SnZnS2, Cu substituting for Zn in a sheet, 1 in 8 by DFT (r2SCAN) (remark: doubtful) -> ionization potential 5.98 eV
LaYPd₆ (P4/mmm, No. 123), Zr_Y, 1 of 4 replaced by DFT (r2SCAN) -> lattice parameter along the a axis 4.143 Å, c-axis lattice parameter 8.257 Å, mean distance between the dopant and its 12 nearest neighbours 2.848 Å, relative change in volume per atom -0.932 %
TeAsI (P2₁/m, No. 11) by HISS+SOC -> calculated electronic band gap 1.35 eV
Fe₅GaP (P4/mmm, No. 123) by OFR2 -> DOS near E_F (about ±0.4 eV) 0.649 states/eV per atom, spin polarization near the Fermi level -62.04 %, highest spin magnetic moment among all atomic sites 2.355 μ_B
Mg₂AgInSe₄(010) surface (Cm, No. 8), 10.6 Å thick film by DFT (PBEsol) -> electron affinity 4.39 eV
FeRh₂In (Fm-3m, No. 225) by vdW-DF-cx -> calculated electronic band gap 0.00 eV
GaVO4 (Cmcm) by r2SCAN+rVV10 -> calculated E_g (direct) 3.605 eV
ordered AgAlS₁.₅Se₀.₅ (C2, No. 5), P_S (site 1 of 2), 1 of 12 replaced by HLE17 -> total spin magnetic moment of the cell 0.996 μ_B, highest spin magnetic moment among all atomic sites 0.336 μ_B
Nb₂TaMo₆ (C2/m, No. 12) by DFT (r2SCAN) -> ΔH_f -0.10 eV per atom
Hf₂In₅(100) surface (P4/mbm, No. 127), 10.2 Å thick film by TASK -> work function Φ 3.50 eV
Ca₂LaInS₄ (P2/m, No. 10) by MACE-MPA-0+D3(BJ) (machine-learned potential) -> ΔH_f -1.84 eV per atom
BaCaZn4O6 (C2/m) by rigid-ion Morse (force field) -> cell volume per atom 12.2 Å^3/atom
ordered Sr₂Hf₀.₅Ti₀.₅O₄ (Cmmm, No. 65) by WC (remark: doubtful: it includes the strain energy of another functional's geometry) -> energy of mixing ΔE_mix (reference states: Sr₂TiO₄ and Sr₂HfO₄, both in space group I4/mmm) 4.571 meV atom⁻¹
ZrNb2C2 (Immm), (100) surface, 9.7 Å film by hybrid DFT (HSE06) -> work function Φ 3.38 eV
Ba₂Pt₄Ga₃Sb (C222, No. 21), Ag_Pt (site 1 of 3), 1 of 12 replaced by HSE12s -> DOS near E_F (about ±0.4 eV) 0.326 states/eV per atom
NiAs-type baria(11-20) surface (P6₃/mmc, No. 194), 3.7 Å thick film by rigid-ion Morse (force field) -> γ_surf 0.99 J/m²
Sc₂MnTiO₆ (R3, No. 146), Cr_Mn, 1 of 4 replaced by PBEsol+DMFT -> maximum PM-phase persistent d-shell moment 4.784 μ_B, maximum short-time (τ = 0) d-shell moment 4.806 μ_B
CaZn (Cmcm, No. 63) by WC -> DOS near E_F (about ±0.4 eV) 0.767 states/eV per atom
ZnSeF(100) surface (C2, No. 5), 13.6 Å thick film by HSEsol (remark: doubtful: it includes the strain energy of another functional's geometry) -> γ_surf 0.34 J/m²
cubic perovskite BaNbO3 (Pm-3m), Cd substituting for Nb, 1 in 8 by AM05 (remark: doubtful: it includes the strain energy of another functional's geometry) -> substitutional energy 3.38 eV
CaYPt₂(110) surface (P4/mmm, No. 123), 4.9 Å thick film by DFT (r2SCAN) -> work function Φ 2.87 eV
ordered Hf₀.₅Zr₀.₅S₂, 2D slab by sX-LDA -> ionization potential 7.08 eV
Ru₃Rh(100) surface (Imm2, No. 44), 5.4 Å thick film by hybrid DFT (HSE06) -> calculated electronic band gap 0.00 eV
RbCdSbBr₆ (P312, No. 149) by PET-OMat-S (machine-learned potential) -> cell volume per atom 40.0 Å^3/atom
MgY₂Ga₂(100) surface (P4/mbm, No. 127), 11.0 Å thick film by vdW-DF3-opt2 (remark: doubtful: it includes the strain energy of another functional's geometry) -> γ_surf 1.46 J/m²
YSc₇N₈ (Pmmm, No. 47) by DFT (r2SCAN) -> lattice parameter along the a axis 3.213 Å, lattice constant b 4.563 Å, c-axis lattice parameter 12.88 Å
Cd₃SnSe₄ (P4/mmm, No. 123), neutral Se_Cd (site 1 of 2), 32-atom supercell, referenced to the pure elements by MACE-MPA-0 (machine-learned potential) -> E_f 1.75 eV
Be₂Ru(10-10) surface (P6₃/mmc, No. 194), 3.7 Å thick film by HSE03 -> calculated electronic band gap 0.00 eV; vs observed: bulk Be2Ru (phase not stated): band gap 0 eV (a metal, no gap)
ordered ZnSe₀.₇₅Te₀.₂₅ (Pmm2, No. 25), neutral V_Se (site 1 of 2), cell size N_atoms = 32 by r2SCAN+D3(BJ) -> mean outward displacement of first-shell atoms from the defect site -0.204 Å, maximum host-atom displacement 0.271 Å
Ti₂NbSi₆ (C222, No. 21), Bi_Si (14-fold site), 1 of 24 replaced by HSEsol -> DOS near E_F (about ±0.4 eV) 0.234 states/eV per atom
TiPt₆Sn (P4/mmm, No. 123), neutral Ti_Sn, 32-atom supercell, referenced to the pure elements by PET-OMat-S (machine-learned potential) -> E_f -1.75 eV
MgIn₂P₂ (P6₃/mmc, No. 194) by MACE-MPA-0 (machine-learned potential) (remark: without LO-TO splitting) -> maximum zone-center phonon frequency (no LO-TO splitting) 255 cm-1